DFT results

Task: estimate the r2SCAN result for TiNbAu in P4/nmm.
Answer: E_form -0.3 eV per atom

Q: What does r2SCAN give for cubic ScNiOsH₆ in F4̄3m, No. 216?
A: The frequency of the highest optical mode at q = 0 neglecting LO–TO splitting is 2103 1/cm and the lowest optical phonon frequency is -335 1/cm.

Task: estimate the r2SCAN result for orthorhombic CsLi₂Sb in Pmmn, No. 59.
Answer: E_form -0.7 eV per atom

Q: What does r2SCAN+rVV10 give for orthorhombic LiMgSb in Pnma, No. 62?
A: The cell volume per atom is 23 Å³/atom.

Task: estimate the r2SCAN result for Cs2PaF7 in C2/c.
Answer: mass density 5.67 g cm⁻³, E_compound − E_competing phases -39 meV atom⁻¹ and E_coh 5.16 eV per atom

Task: estimate the r2SCAN+rVV10, for the best-conducting or the mean polarisation result for hexagonal LuTe in P6₃/mmc, No. 194.
Answer: interband onset energy (interband ε₂ = 1, best-conducting or average polarisation) 0.42 eV and lowest plasmon energy for the most conductive or the average polarisation 16.69 eV

Task: estimate the r2SCAN+U result for rhombohedral Mg₂CoMoO₆ in R3, No. 146.
Answer: E_form -2.2 eV per atom

Q: What does r2SCAN, of the electrons alone, at long wavelengths give for triclinic KSnTaS₅ in P1, No. 1?
A: The optical anisotropy Δn is 0.564 and the optical index n is 2.431.

Q: What does r2SCAN+rVV10 give for Ba2AuN in P-3m1?
A: The total magnetic moment per atom is 0.0 μB per atom.

Task: estimate the PBE, from the optical spectrum result for orthorhombic MgAuAl in Pnma, No. 62 (wavelength: 300, thickness: 10).
Answer: free-carrier plasma frequency ωp 5.75 eV

Q: What does r2SCAN give for trigonal CdTc₂O₇S in P3m1, No. 156?
A: The E_form is -1.3 eV per atom.

Q: What does HSE06 give for T′-La₂PdO₄ in I4/mmm, No. 139?
A: The calculated minimum direct band gap is 1.34 eV.

Task: estimate the r2SCAN+rVV10 result for NaBiSn2Te4 in C2/m.
Answer: calculated minimum direct band gap 0.61 eV

Task: estimate the PBEsol result for orthorhombic Li₃Ba₄Ge₃As₂ in Pmm2, No. 25.
Answer: calculated Eg 0.0 eV

Q: What does r2SCAN give for orthorhombic MgRh₃ in Imm2, No. 44?
A: The cell volume per atom is 14 Å³/atom.

Q: What does r2SCAN give for cubic Ac₃AlN in Pm3̄m, No. 221?
A: The cell volume per atom is 30 Å³/atom.